* KLi₅Bi₂ [P3m1]: HSE06 calculated energy band gap 0.39 eV
* HfTi₃ [Cmcm]: HSE06 calculated energy band gap 0.00 eV
* TiSTe [P-6m2], under 1.5 GPa: HSE06+D3(BJ) calculated energy band gap 0.00 eV
* TiSnO [P3m1]: HSE06 calculated energy band gap 0.00 eV